Calculated properties

* ordered In₀.₈Al₀.₂P (R3m), (11-20) slab, 6.2 Å thick film: DFT (PBEsol) conduction band minimum below the vacuum level 4.67 eV
* Sb₂S₃, atomically thin sheet, biaxially strained in-plane by -0.5%: rSCAN conduction band minimum below the vacuum level 4.98 eV
* GaIn₂N₃ (Cmc2₁), (100) slab, 10.4 Å thick film: DFT-LDA conduction band minimum below the vacuum level 4.94 eV
* CdI2O6 (P212121), sheet, 2 layers: DFT-LDA conduction band minimum below the vacuum level 3.36 eV
* chalcopyrite AlAgSe₂ (I-42d), (110) slab, 6.3 Å thick film: DFT-LDA conduction band minimum below the vacuum level 4.65 eV
* ordered Hf₀.₅Zr₀.₅O₂ (I4₁/a), (110) slab, 5.3 Å thick film: DFT-LDA conduction band minimum below the vacuum level 2.60 eV
* zincite (ZnO), (10-10) slab, 5.7 Å thick film: r2SCAN meta-GGA conduction band minimum below the vacuum level 4.23 eV [measured: electron affinity 4.6 eV (single crystal, (10-10) face, sputtered and annealed, extrapolated to time zero after annealing, ARUPS)]
* wurtzite InAs, (11-20) slab, 6.4 Å thick film: DFT (PBE) conduction band minimum below the vacuum level 4.08 eV [measured: InAs (zincblende, F-43m): electron affinity 4.9 eV (298 K)]
* CdI2-type SnSe₂, atomically thin sheet, 1-layer: PBE+D3(BJ) conduction band minimum below the vacuum level 5.20 eV [measured: SnSe2 (P-3m1): electron affinity 5.18 eV (n-type)]
* SnGeS2 (Pmc21), sheet, 5 layers: HSE06@PBE (remark: doubtful) conduction band minimum below the vacuum level 3.01 eV
* HfSSe (P3m1), atomically thin sheet, 1-layer: HSE06@PBE conduction band minimum below the vacuum level 4.60 eV
* corundum-type In2O3 (R-3c), (0001) surface, 7.4 Å film: HSE06@PBE conduction band minimum below the vacuum level 4.67 eV [measured: In2O3 (Ia-3): electron affinity 4.45 eV]